First-principles data

As vacancy near the interface of pseudomorphic Al0.25Ga0.75As on GaAs(001), at a depth of 2.1 Å in the Al0.25Ga0.75As from interface 1, with 1 Al + 3 Ga as nearest neighbors | HSE06 hybrid DFT (remark: one site in one model; a metastable level; not converged with the cell's size; this method missed its lab check) | trap energy E_T − E_V for the -1/-2 transition, with respect to the Al0.25Ga0.75As valence band 1.28 eV | (-1/-2) charge transition level below the CBM of Al0.25Ga0.75As 0.29 eV | trap energy E_T − E_V for the -2/-3 transition, with respect to the GaAs valence band 1.08 eV | (-2/-3) charge transition level below the CBM of GaAs 0.17 eV | trap energy E_T − E_V for the -2/-3 transition, with respect to the Al0.25Ga0.75As valence band 1.21 eV | (-2/-3) charge transition level below the CBM of Al0.25Ga0.75As 0.36 eV